Simulation summary

ordered CaInI1.5Cl1.5 (Cm, #8) was studied in WC, where its mean electron mass equals 1.94 electron masses.

Within M08-HX, ordered In0.6Al0.4As0.2Sb0.8 (R3m, #160) is found to have a calculated band gap of 2.6 eV.